compound & space group & case & method & remark & result \\
\hline
ZrO2 in the tetragonal P42/nmc structure with La replacing 18.8% of the cations, charge-balanced by vacancies on 4.69% of the O sites & - & 0 GPa, Zr26La6O61 quasirandom supercell, single configuration & r2SCAN & the same calculation in r2SCAN+rVV10 missed its lab check; the tetragonal cell is distorted, and is tetragonal only on average; nearer to cubic than to tetragonal & energy relative to the monoclinic phase -87.4 meV per formula unit \\
amorphous In-Ga-Zn-O (In:Ga:Zn = 4:1:1) & - & Ga atom (bonded to 5 O at 1.84 to 2.24 Å), pristine, quenched model 2 & LAK on r²SCAN geometries & such values missed their lab check; a learned potential made the glass & nuclear quadrupole coupling constant C_Q of ⁷¹Ga 16.9 MHz \\
β-Ga2O3 & C2/m & vacancy of Ga next to a vacancy of O, in its lowest form at each charge & HSE06 & the supercell may bias an open shell's anisotropy; not checked against measurements & lowest eigenvalue of the elastic dipole tensor in charge state 0 (positive for lattice expansion) -9.2 eV; P_2 (q = 0), elastic dipole tensor eigenvalue with P_1 ≤ P_2 ≤ P_3 (positive for expansion) -5.7 eV; largest principal value of the elastic dipole tensor in charge state 0 (positive for lattice expansion) 3.1 eV \\
bixbyite diindium trioxide & - & O self-interstitial, charge -1, spin 1/2, about C1 symmetry, nucleus: In with 6 O at 2.14 to 2.23 Å, 3.64 Å from the atom with the most spin & PBEsol on HSE06 geometries & this charge is never the stable one & e²Qq/h of ¹¹⁵In 144 MHz; net unpaired spin inside the atomic Voronoi polyhedron 0.001 electrons \\
β-trisilicon tetranitride & P63/m, hexagonal & Se replacing N, at the N site with 3 Si neighbors (average distance 1.73 Å), spin moment 1 μB in the 0 charge state and 0 μB in the -1 charge state & HISS & one charge is never the lowest (negative U); such values missed their lab check & vertical emission energy for recombination of a conduction band electron with the defect in charge state 0 0.88 eV; vertical photoionisation energy for electron release from charge state -1 3.71 eV; vertical emission energy for radiative capture of a hole by the defect in charge state -1 2.92 eV; Franck-Condon photoionization energy for hole release from charge 0 5.75 eV \\
Pb segregated at the Σ9 (221)[1-10] symmetric tilt grain boundary in fcc Au & - & most stable site, solute coverage of 1 atom per 0.77 nm² & r2SCAN & - & smallest Pb-Au spacing around the Pb solute 2.79 Å; q_Bader of the Pb solute 0.79 e; Voronoi volume V_V of solute Pb 21.1 Å³ \\
the reaction 3 Rh(C2H4)2Cp(g) + 4 SiH3CH3(g) → Rh3Si4(s) + 3 CpH(g) + 8 C2H4(g) + 13/2 H2(g) & - & - & r²SCAN+rVV10//rev-vdW-DF2 & this method missed its lab check, putting depositions too far uphill & ΔE_elec of reaction -0.25 eV; reaction free energy ΔG(T = 200 °C, p_i = 1 bar for each gas) -7.48 eV; reaction free energy ΔG(T = 300 °C, p_i = 1 bar for each gas) -8.84 eV; reaction free energy ΔG(T = 400 °C, p_i = 1 bar for each gas) -10.18 eV \\
amorphous WO3 surface bearing 4.1 OH groups per square nanometer, a model of the native oxide on W metal & - & reaction [C2H3O2]* + MoO2Cl2 → Cl* + [C2H3O2]MoO2Cl at a full inhibitor layer of acetic acid (bound by AcOH + OH* → C2H3O2* + H2O; 3.4 per nm²), 1.46 nm² supercell, gas pressure 10 Pa & transition-state theory on HSE06-D3(BJ)//r²SCAN+rVV10 & not checked against measurements; one patch of a glass that a learned potential made; with estimated vibrations & log₁₀ of the net reaction rate per surface site (s⁻¹) at 250 °C, side reactions ignored -13.3; log₁₀ of the net reaction rate per surface site (s⁻¹) at 400 °C, side reactions ignored -10.5; log₁₀ of the net reaction rate per surface site (s⁻¹) at 550 °C, side reactions ignored -8.7 \\
gas-phase reaction SbCl2Br → SbCl2 + Br & - & - & ωB97M-V//PBE0-D3(BJ) & - & bond dissociation enthalpy, ΔH_298 261.0 kJ mol⁻¹; ΔG (298 K, 1 bar) 223 kJ mol⁻¹; ΔG (500 K, 1 bar) 197 kJ mol⁻¹; ΔG (700 K, 1 bar) 170 kJ mol⁻¹ \\
reaction CH3C(CH2)CH2* + O* → tmm* + OH* on Mo(111) & - & tmm: trimethylenemethane & r²SCAN+rVV10//rev-vdW-DF2 & the same calculation in rev-vdW-DF2 missed its lab check & E_TS − E_IS, with the reactants adsorbed separately as the initial state 0.79 eV \\
rhombohedral barium metatitanate & R3m, rhombohedral & Cr replacing Ti & r2SCAN & this charge state isn't settled & d_min(Cr–O), q = +2 1.69 Å; displacement of Cr from the lattice site in charge state +2 0.15 Å; d_min(Cr–O), q = +1 1.76 Å; displacement of Cr from the lattice site in charge state +1 0.12 Å; d_min(Cr–O), q = -1 2.01 Å; displacement of Cr from the lattice site in charge state -1 0.10 Å \\
regular Si–O bond near the interface between amorphous SiO2 and amorphous ZrO2 on top of it & - & 1.4 Å into the amorphous SiO2 from interface 1, total charge 0, reaction: Si-O + H2 → Si-H + H-O & r2SCAN & one path at one site in one model; not checked against measurements & E_a (forward) 3.98 eV \\
Si–N bond cleavage by aqueous HF2⁻ in the silicon nitride cluster model Si(OH)3-NHSiF3 & - & with 3 extra explicit water molecules and 1 M etchant, via an associative route & ωB97M-V/C-PCM//B3LYP-D4 & this method missed its lab check; a lower path may exist; ωB97M-V's Si-N barriers are far below those from measured etch rates & maximum Gibbs energy rise from the reactants or any minimum to a later transition state at 25 °C 76.8 kJ mol⁻¹; log10 of the reaction rate per bond in 1/s from the Eyring equation at 25 °C with 1 M etchant -0.7 \\
gas-phase reaction AlH2Cp → AlH + CpH & - & - & rev-vdW-DF2//PBE0-D3(BJ) & the same calculation in ωB97M-V missed its lab check & molar enthalpy of reaction at 298 K 189.1 kJ mol⁻¹ \\
amorphous InGaZnO4 with a low mass density of 5.24 g cm⁻³ & - & O atom (neighbours Ga at 1.80 Å (which has 4 O), Zn at 1.91 Å (2 O), In at 2.12 Å (5 O); 3.22 Å from the defect) at an O vacancy (charge 0; the missing O was bonded to 2 In, 1 Ga and 1 Zn; nearest metals Ga at 1.6 Å, Zn at 1.7 Å, In at 2.5 Å, In at 3.2 Å and Ga at 3.8 Å) & HSE06 on r²SCAN geometries & such values missed their lab check; a learned potential made the glass; the sign means little, as η is near 1 & ¹⁷O quadrupolar coupling constant C_Q 2.95 MHz; quadrupole asymmetry parameter η 0.91 \\
Al(CH3CH(CH2)CH3)2Cl adsorbed on Al/Co-terminated CoAl(110) & - & - & rev-vdW-DF2 & some starts fell apart, so it may be short-lived & d_min(Al–Co), adsorbate Al to surface Co 2.48 Å; d_min(Al_ads-Al_surf) 2.86 Å; d_min(Cl–Co), adsorbate Cl to surface Co 2.32 Å; maximum Al-C bond length within the adsorbate 2.05 Å; d_max(C-C) within the adsorbate 1.53 Å; d(C–H) in the adsorbate 1.16 Å \\